r2SCAN+rVV10 run on pristine W(110), (cyclopentadienyl)tris(dimethylamido)hafnium adsorbed, supercell area of 1.13 nm² (remark: crowded by its periodic images; the adsorbed molecule has a nearly broken bond) finished: shortest distance from the molecule's C to the surface's W = 2.14 Å, shortest distance from the molecule's Hf to the surface's W = 2.99 Å, shortest distance from the molecule's N to the surface's W = 2.31 Å, elongation of the molecule's most stretched Hf-C bond on adsorption = 89 %, net Bader charge of the adsorbed molecule = -1.42 e